Within MACE-MPA-0 (machine-learned potential), rhombohedral CoNi3 in No. 166 (remark: without LO-TO splitting) is found to have a highest phonon wavenumber at q = 0 (without LO–TO splitting) of 272 cm⁻¹.

ScPt2Pb in Fm-3m was studied in r²SCAN, where its formation energy equals -0.73 eV atom⁻¹.